HSE06 ΔSCF run on amorphous Al2O3 on amorphous InGaZnO4, O atom (bonded to 3 Al at 1.82 to 2.13 Å and 1 In at 2.13 Å; bonded to the added In; 4.0 Å into the amorphous Al2O3 from the interface) at In on Al's site (charge 0; 5.1 Å into the amorphous Al2O3 from the interface) in a stack (remark: atoms' shifts narrowly missed their lab check; one small model of the interface) finished: core-level shift (CLS) of O 1s from its mean binding energy inside the pristine (defect-free) amorphous Al2O3 = 0.62 eV
r2SCAN ΔSCF on HSE06 geometries run on amorphous HfO2 on amorphous SiO2, O atom (bonded to 2 Si at 1.67 to 1.71 Å and 1 Hf at 2.44 Å; 3.2 Å from the defect's centre; 1.5 Å into the amorphous SiO2 from the interface) at interstitial H (charge +1; 0.1 Å into the amorphous SiO2 from the interface) in a stack (remark: atoms' shifts narrowly missed their lab check; one small model of the interface) finished: O 1s core-level shift relative to the same atom in the defect-free structure = 0.49 eV
LAK ΔSCF on r2SCAN geometries run on amorphous gallium-zinc oxide (5:1 Ga:Zn), O atom (neighbours Ga at 1.82 Å (which has 4 O), Ga at 1.89 Å (5 O), Zn at 2.02 Å (4 O); 2.53 Å from the defect) at an O vacancy holding one H (charge +1; as H on metal; the missing O was bonded to 2 Ga and 1 Zn; nearest metals Ga at 1.8 Å, Ga at 2.2 Å, Zn at 2.4 Å, Ga at 2.9 Å and Ga at 3.1 Å) (remark: not checked against measurements; a learned potential made the glass; without the cell's charged background, about 0.2 eV higher per unit of positive charge) finished: core-electron binding energy shift ΔCEBE of O 1s from the O mean in the defect-free film = -0.13 eV
PBEsol ΔSCF on r2SCAN+rVV10 geometries run on bare Ge(100) in the p(2×2) buckled-dimer reconstruction, O atom (bonded to C and Si, and to Ge of the surface) of intact adsorbed SiMe3(OMe), adsorption density 0.78 nm⁻² (remark: not checked against measurements) finished: core-level O 1s binding-energy shift (relative to O bonded to C and Si in gaseous SiMe3(OMe)) = 0.22 eV
r2SCAN ΔSCF on HSE06 geometries run on amorphous Al2O3 on amorphous SiO2, O atom (bonded to 3 Al at 1.71 to 1.84 Å; 2.3 Å from the defect's centre; 2.8 Å into the amorphous Al2O3 from the interface) at an O vacancy (charge +2; 2.6 Å into the amorphous Al2O3 from the interface) in a stack (remark: atoms' shifts narrowly missed their lab check; one small model of the interface; not converged with the cell's size) finished: O 1s core-level shift relative to the same atom in the defect-free structure = 2.32 eV
HSE06 ΔSCF on r2SCAN geometries run on monoclinic ZrO2 (P21/c), hafnium incorporated on the zirconium sublattice adjacent to aluminum incorporated on the zirconium sublattice, charge -1, atom: O with 1 Al at 1.86 Å, 1 Zr at 2.03 Å and 1 Hf at 2.14 Å, 1.9 Å from the defect (remark: such values missed their lab check) finished: ΔEB(O 1s) relative to the same site in the perfect lattice = -0.25 eV, O 1s XPS chemical shift vs. the mean of all oxygen sites in the defect-free crystal = -0.50 eV
PBEsol ΔSCF on r2SCAN geometries run on α-quartz GeO2, hydrogen interstitial adjacent to aluminum incorporated on the germanium sublattice, charge 0, atom: O with 1 Ge at 1.71 Å and 1 Al at 1.73 Å, 1.7 Å from the defect (remark: such values missed their lab check) finished: O 1s core-level binding energy shift from the defect-free crystal = -0.82 eV
LAK ΔSCF on r2SCAN geometries run on amorphous mixed oxide of indium, gallium and zinc in the atomic proportions 1:3:6, hydroxyl's O at interstitial H (charge -1; with two electrons trapped on metals) (remark: a learned potential made the glass; without the cell's charged background, about 0.2 eV higher per unit of positive charge; some sites may ionize in a larger cell; some sites include a lasting rearrangement of the glass; most sites are probably less stable than at charge +1) finished: average O 1s binding energy shift of 32 sites with respect to the O average in the defect-free film = 1.00 eV, shift in O 1s core-electron binding energy (ΔCEBE) from the O average of the film without defects, minimum of 32 sites = 0.04 eV, XPS binding-energy shift of O 1s from the oxygen average in the defect-free film (highest value among 32 sites) = 2.24 eV, O 1s core-level shift (CLS) from the mean O 1s binding energy of the defect-free film, averaged over the 7 sites with 1 Ga and 1 Zn nearest neighbours = 1.03 eV, O 1s core-level shift (CLS) from the mean O 1s binding energy of the defect-free film, averaged over the 9 sites with 1 Ga and 2 Zn nearest neighbours = 1.34 eV, O 1s core-level shift (CLS) from the mean O 1s binding energy of the defect-free film, averaged over the 3 sites with 1 In and 2 Zn nearest neighbours = 0.97 eV